Calculated properties

With LDA, we obtain for Ag3Cu2NiIn2 in R3m a ΔE_f of 0.02 eV/atom.
Calculations on MoPb2S4Se2 in P-3m1 with PET-MAD-S 1.6 (machine-learned potential) (remark: doubtful: it includes the strain energy of another functional's geometry) yield a ΔE_f of -0.14 eV/atom.
With SCAN, we obtain for ZrSnPtS6 in P3m1 (remark: doubtful: it includes the strain energy of another functional's geometry) a ΔE_f of -0.93 eV/atom.
With MACE-MPA-0 (machine-learned potential), we obtain for Nb4Ta3Mo2 in P-3m1 a ΔE_f of -0.04 eV/atom.
Calculations on ordered WSe1.5Te0.5 in R3m with rVV10 yield a ΔE_f of -0.31 eV/atom.
Calculations on Cd8S3O2SeTe2 in Pmm2 with GGA-PBEsol yield a ΔE_f of -0.55 eV/atom.
Calculations on CCl3F3Sn in C2/m with LDA (remark: doubtful: it includes the strain energy of another functional's geometry) yield a ΔE_f of -1.32 eV/atom.
Calculations on Ti4InGaC2 in R-3m with r²SCAN yield a ΔE_f of -0.83 eV/atom.
With LDA, we obtain for ScAl6BN8 in P3m1 (remark: doubtful: it includes the strain energy of another functional's geometry) a ΔE_f of -1.61 eV/atom.
Calculations on SrHg5P4 in P-3m1 with TPSS (remark: doubtful: it includes the strain energy of another functional's geometry) yield a ΔE_f of 0.01 eV/atom.
With MACE-MPA-0 (machine-learned potential), we obtain for GdYO4 in C2/m (C2/m site ordering, fraction of unlike pairs = 64%) a ΔE_f of -3.09 eV/atom.
Calculations on Zr2SSe3 in Pm with r²SCAN+rVV10 yield a ΔE_f of -1.65 eV/atom.
With r²SCAN, we obtain for CdScAu in P-62m a ΔE_f of -0.61 eV/atom.
With GGA-PBEsol, we obtain for Ti4MnMoNi2 in P4/mmm a ΔE_f of -0.33 eV/atom.
With GGA-PBEsol, we obtain for ordered Mg0.5Hg0.5BeTe2 in R3m a ΔE_f of -0.33 eV/atom.
Calculations on CuPd4Se in C2/m with HSE06 (remark: doubtful: it includes the strain energy of another functional's geometry) yield a ΔE_f of -0.21 eV/atom.